First-principles data

Calculations on the reaction Zn (adatom) + Al (top layer) → Zn (top layer) + Al (adatom) (an adatom's exchange into the top layer) on clean AlAs(110) (1.36 nm² cell) with r2SCAN+rVV10 (remark: not checked against measurements) yield an energy of reaction of 0.87 eV and a reaction energy into the product at the optimal site identified of 0.14 eV.
With rev-vdW-DF2, we obtain for the reaction Ru(CH2CHCH2)2(cod)* + O* → Ru(CH2CHCH2)(CH2CHCH)(cod)* + OH* on Ru(0001) (cod: 1,5-cyclooctadiene) (remark: this method puts whole depositions too far uphill) a reaction energy with each species adsorbed separately of -1.85 eV.
With r2SCAN+rVV10//rev-vdW-DF2, we obtain for the elementary step CH2* + * → CH* + H* on Mo(111) (remark: not checked against measurements) a reaction energy with each species adsorbed separately of -0.56 eV.
With ωB97M-V//r2SCAN+rVV10, we obtain for the reaction [C4H12NSi]* + Mo(cht)(CO)3 → [C4H12NSi]Mo(cht)(CO)2* + CO (Mo(cht)(CO)3 = tricarbonyl(cycloheptatriene)molybdenum) at a full inhibitor layer of bis(dimethylamino)dimethylsilane (bound by SiMe2(NMe2)2 + H* → SiC4H12N* + C2H7N; 2.1 per nm²) on amorphous SiO2 with 4.1 OH/nm² (1.45 nm² cell) (remark: not checked against measurements; one patch of a glass that a learned potential made; the reference layer relaxed to a lower form; the slab has a lower form) an E(adsorbed products) − E(separated reactants) of 0.23 eV and a reaction energy between isolated reactants and isolated products of 0.35 eV.
With r2SCAN+rVV10, we obtain for the reaction [CH3O]* + HfCl4 → Cl* + [CH3O]HfCl3 at a full inhibitor layer of trimethoxy(propyl)silane (bound by Si(nPr)(OMe)3 → SiC5H13O2* + CH3O*; 1.7 per nm²) on clean (100) surface of TiN (1.78 nm² cell) (remark: not checked against measurements; in the adsorbed product the ligand only bridges to the surface) an E(adsorbed products) − E(separated reactants) of -1.81 eV.
With r2SCAN+rVV10//rev-vdW-DF2, we obtain for the reaction Al(CH3CH(CH2)CH3)F2* → AlF2* + CH3CH(CH2)CH3* on Al/Ni-terminated NiAl(110) (remark: this method puts whole depositions too far uphill) a reaction energy with each species adsorbed separately of 0.63 eV.
With RPBE//rev-vdW-DF2, we obtain for the dissociation of adsorbed SiHN(CH3)2 into adsorbed N(CH3)2 and SiH on the Si-terminated C54 TiSi2(111) surface (remark: not checked against measurements) a reaction energy with each species adsorbed separately of 0.42 eV.
With r2SCAN+rVV10, we obtain for the reaction N-H* + Mo(MeCp)(CO)2(NO) → N-Mo(CO)2(NO)* + MeCpH (Mo(MeCp)(CO)2(NO) = dicarbonyl(methylcyclopentadienyl)(nitrosyl)molybdenum) at a full inhibitor layer of acetylacetone (enol) (bound by Hacac + NH2* → C5H7O2* + NH3; 3.4 per nm²), less one molecule per cell, on a-Si3N4 with 4.3 NH2/nm² and 4.3 NH/nm² (1.16 nm² cell) (remark: not checked against measurements; its edge-sharing tetrahedra may be unusually reactive; one patch of a glass that a learned potential made; the slab has a lower form) an E(adsorbed products) − E(separated reactants) of 1.22 eV.
Calculations on the elementary step BCl2* + * → BCl* + Cl* on Rh(111) with RPBE//rev-vdW-DF2 (remark: not checked against measurements) yield a reaction energy with each species adsorbed separately of -0.92 eV.
Calculations on the reaction Ta(N(CH3)2)2(NH)* → Ta(HN(CH3)2)(N(CH3)2)N* on N-terminated ε-TaN(10-11) with r2SCAN+rVV10//rev-vdW-DF2 (remark: this method puts whole depositions too far uphill) yield a reaction energy with each species adsorbed separately of 0.56 eV.
With rev-vdW-DF2//r2SCAN+rVV10, we obtain for the reaction AlMe2(OiPr) → AlMe2* + OiPr* (AlMe2(OiPr) = isopropoxodimethylaluminium) on clean copper (111) surface (0.88 nm² cell) (remark: not checked against measurements) an E(adsorbed products) − E(separated reactants) of -0.46 eV.
With r2SCAN+rVV10//rev-vdW-DF2, we obtain for the elementary step CH3CHCHCH2* + * → CH2CHCHCH2* + H* on Ir(211) (remark: not checked against measurements) a reaction energy with each species adsorbed separately of -0.71 eV.
Calculations on the reaction H2* → 2 H* on W(110) with optB88-vdW//rev-vdW-DF2 (remark: not checked against measurements) yield a reaction energy with each species adsorbed separately of -1.00 eV.
Calculations on bond scission in Mo(HF)NF3* to give MoNF3* and HF* on a β-Mo2N(001) slab terminated by Mo and N atoms with RPBE//rev-vdW-DF2 (remark: this method puts whole depositions too far uphill) yield a reaction energy with each species adsorbed separately of 0.04 eV.
Calculations on the reaction O-H* + Ru(EtCp)2 → O-Ru(EtCp)* + EtCpH (Ru(EtCp)2 = bis(ethylcyclopentadienyl)ruthenium) at a full inhibitor layer of (dimethylamino)trimethylsilane (bound by SiMe3(NMe2) + H* → SiC3H9* + C2H7N; 2.7 per nm²), less one molecule per cell, on amorphous Al2O3 with 7.2 OH/nm² (1.11 nm² cell) with optB88-vdW//r2SCAN+rVV10 (remark: not checked against measurements; one patch of a glass that a learned potential made; the slab has a lower form) yield an E(adsorbed products) − E(separated reactants) of 0.24 eV and a reaction energy between isolated reactants and isolated products of 1.59 eV.
Calculations on the bond-breaking step that turns adsorbed CH3Br into adsorbed CH3 plus bromine adatom on Al/Sc-terminated Al3Sc(111) with rev-vdW-DF2 (remark: not checked against measurements) yield a reaction energy with each species adsorbed separately of -1.68 eV.
With PBE0-D3(BJ) on r2SCAN+rVV10 geometries, we obtain for the reaction Si-O + NH3 → Si-NH2 + H-O of one molecule with one Si-O bond in amorphous Si28B6P4O75 (BPSG, 3 B : 2 P : 14 Si) (at one 1.63 Å bond picked for a low transition state, with the attacked Si bonded to 4 O, and the leaving O to 1 P and 1 Si at an angle of 151° to the bond) (remark: the same calculation in r2SCAN+rVV10 missed its lab check on reaction energies; the glass is a bond-switching model) an energy of reaction from the separated gas molecule and glass, negative when energetically favored of -0.03 eV.